formula & symmetry & functional & bulk modulus K [GPa] \\
\hline
AuLaSb & P6₃/mmc & r2SCAN meta-GGA & 71 \\
Cu2Mn3O8 & C2/m & r2SCAN+U & 159 \\
Hf2Ni3Si4 & Cmce & r2SCAN meta-GGA & 192 \\
BiPt₂Sb & Pmma & r2SCAN+rVV10 & 134 \\